Calculated properties

At the HSE06 on r2SCAN geometries level, a Ga atom (bonded to 4 O; 2.89 Å from the defect) at an O vacancy (charge +2; the missing O was bonded to 1 In, 1 Ga and 1 Zn; nearest metals Zn at 2.0 Å, In at 2.3 Å, Ga at 2.9 Å, Zn at 3.2 Å and Ga at 3.3 Å) in amorphous InGaZnO4 of low density (4.75 g/cm³) (remark: such values missed their lab check; a learned potential made the glass) shows a nuclear quadrupole coupling constant C_Q of ⁷¹Ga of 26.4 MHz.

At the r2SCAN level, ruthenium monoaluminide (space group Pm-3m) (under equibiaxial tensile strain in the (100) plane, relaxed along the normal) (remark: run without spin, though a magnetic state lies lower at the highest stress; past the first instability in r2SCAN) shows a normal stress σ along the in-plane [010] direction at the highest point of the stress-strain curve (σ > 0 in tension) of 33.4 GPa, an in-plane normal stress perpendicular to [010] at maximum stress (tension positive) of 33.4 GPa, a d$_{min}$(Ru–Ru) at peak stress (neighbor pairs of the unstrained lattice) of 2.7 Å, a longest Ru–Ru bond length at peak stress (bonds as defined in the unstrained crystal) of 3.46 Å, a d$_{min}$(Al–Al) at peak stress (neighbor pairs of the unstrained lattice) of 2.7 Å and a longest Al–Al bond length at peak stress (bonds as defined in the unstrained crystal) of 3.46 Å.

According to ωB97X-D3(BJ), the transition state of the gas-phase ligand exchange WOCl4 + SiH2Cl2 → WH(O)Cl3 + SiHCl3 (singlet path) has a modulus of the imaginary frequency ω‡ of 57 cm-1, an internuclear distance R(W–Si) of the additional bond between the two reactant fragments of 3.09 Å, a Mayer bond order of the additional W–Si bond between the two reactants of 0.17 and a total Hirshfeld charge of the reactant 1 fragment of 0.07 e.

At the r2SCAN level, interstitial Ni at the Lomer edge dislocation in Si (space group Fd-3m) (Burgers vector 1/2⟨110⟩, line along ⟨110⟩, glide plane (001), core structure: 5/7 ring, one defect per 15.4 Å of line) (remark: this method missed its lab check; the crystal between the cell's cores is strongly sheared) shows a defect–dislocation binding energy at E$_F$ = E$_V$ + 0.21 eV, positive for attraction of 0.41 eV and a defect–dislocation binding energy at E$_F$ = E$_V$ + 0.54 eV, positive for attraction of 0.41 eV.

At the PBEsol level, gallium monoarsenide (space group F-43m) (under uniaxial tension along [110], all other stress components relaxed) (remark: not checked against measurements) shows a critical engineering strain ε$_c$ at peak tensile stress of 20 %.

According to r2SCAN+rVV10, a vacuum-separated HfO$_2$ (111) slab containing 5 cation planes and constructed from the non-centrosymmetric orthorhombic structure (space group Pca2_1) (polar direction c, N-for-O substitution on the positive side and F-for-O on the negative side, each at 1 per 45 Å²) (remark: not checked against measurements) has a mean bond length in cation plane 1 from the P+ surface of 2.113 Å, a mean bond length in cation plane 2 from the P+ surface of 2.143 Å, a mean bond length in cation plane 3 from the P+ surface of 2.130 Å, a mean bond length in cation plane 4 from the P+ surface of 2.130 Å and a mean bond length in cation plane 5 from the P+ surface of 2.106 Å.

At the PBE0-D3(BJ)//ωB97X-D3(BJ) level, the gas-phase dissociative electron attachment e⁻ + MoO2Me → Mo(O)Me + O⁻ (remark: not checked against measurements) shows a thermochemical threshold E$_{th}$(0 K) of 4.96 eV.

At the B2GP-PLYP-D3(BJ)//ωB97X-D3(BJ) level, the gas-phase dissociative ionization e⁻ + SnMe2(OH) → SnMe2⁺ + OH + 2 e⁻ (remark: not checked against measurements) shows a thermochemical threshold E$_{th}$(0 K) of 10.45 eV.

According to r2SCAN+rVV10, a (110) superlattice of rock-salt MgO and BeO (2 and 2 cation planes in turn, stress-free) (remark: not checked against measurements; the rock-salt cell is probably only metastable) has an energy ΔE relative to a phase-separated mixture of 0.5 MgO (B1) and 0.5 BeO (B4) of 431.3 meV per formula unit.

At the PBEsol ΔSCF on r2SCAN+rVV10 geometries level, an N atom (in C9H17HfN2; bonded to 2 C and Hf; accepting an H bond from O; one of 2 alike) of the adsorbed product of the step O-H* + HfCp(NMe2)3 → O-Hf(C5H5)(NMe2)2* + HNMe2 on α-cristobalite SiO$_2$(101) surface with 4.9 single silanol groups per nm² (surface coverage 0.61 nm⁻²) (remark: its lab check passed, but had no case like this; the product may have lower forms) shows a N 1s core-level binding energy (CLBE, from the surface's pre-adsorption vacuum level, aligned to one measured peak) of 403.69 eV.

At the rev-vdW-DF2//r2SCAN+rVV10 level, the reaction Al(HCOO)* + F* + HCOOH(g) → Al(HCOO)2* + HF(g) at a top Al atom (originally bonded to 2 O and 2 F) on amorphous Al2O3 with 7.2 F per nm² (1.11 nm² cell) (remark: not checked against measurements; a state may be metastable; one patch of a glass that a learned potential made; the surface is metastable, as it has a lower form) shows a reaction energy of the ligand uptake step of 0.16 eV.

According to harmonic transition-state theory on optB88-vdW//rev-vdW-DF2, CCCC(a) → CCC(a) + C(a) on the ruthenium (10-15) surface (remark: the same calculation in rev-vdW-DF2 missed its lab check on barriers) has a log10(k$_f$/s⁻¹) at 200 °C of 2.2, a log10(k$_f$/s⁻¹) at 300 °C of 4.1, a log10(k$_f$/s⁻¹) at 400 °C of 5.5 and a common logarithm of the rate constant of the back reaction in s⁻¹ per site, at 300 °C and unit coverages of 2.8.

At the transition-state theory on ωB97M-V//PBE0-D3(BJ) level, the gas-phase reaction ZrCp2(OtBu)2 → ZrCp2(OH)(OtBu) + Me2C=CH2 (remark: not checked against measurements) shows a log10 of the high-pressure-limit unimolecular rate constant k∞ in s⁻¹ at 200 °C of -15.0, a log10 of the high-pressure-limit unimolecular rate constant k∞ in s⁻¹ at 300 °C of -10.0 and a log10 of the high-pressure-limit unimolecular rate constant k∞ in s⁻¹ at 400 °C of -6.5.

At the RPBE//rev-vdW-DF2 level, SiH$_2$SiH$_2$(ads) → 2 SiH$_2$(ads) on CoSi$_2$(111) with Si termination (remark: a bond is so stretched that an adsorbate may be little more than its pieces; no saddle was found on the path) shows a ΔE$_{max}$ of the proposed path vs. adsorbed reactant of 0.03 eV.

At the a collision-limit estimate on PBE0-D3(BJ) level, the gas-phase reaction InMe2(OH) → InMe(OH) + Me (remark: not checked against measurements) shows a log₁₀ of the upper-bound high-pressure-limit rate coefficient in s⁻¹ at 200 °C of -9.4, a log₁₀ of the upper-bound high-pressure-limit rate coefficient in s⁻¹ at 300 °C of -4.6 and a log₁₀ of the upper-bound high-pressure-limit rate coefficient in s⁻¹ at 400 °C of -1.2.

At the PBE0-D3(BJ)//ωB97X-D3(BJ) level, the gas-phase dissociative ionization e⁻ + GaF3(SMe2) → GaF3 + Me2S⁺ + 2 e⁻ (remark: not checked against measurements) shows a thermochemical threshold E$_{th}$(0 K) of 9.80 eV.